## GaBNP (C2/m), 2D sheet, 1-layer-thick film
HSE06+D3 results
computed band-gap energy: 2.25 eV